DFT results

Crystal; Symmetry; Theory; Field gradient Vzz (Ru) [×10²¹ V/m²]; Field gradient's asymmetry (Ru); Quadrupole coupling size (Ru) [MHz]; Highest NQR line (Ru) [MHz]; Field gradient Vzz (Rh) [×10²¹ V/m²]; Field gradient's asymmetry (Rh)
Y4RuRh; C2/c; r2SCAN; -12.9; 0.18; 144; 42.9; 7.37; 0.59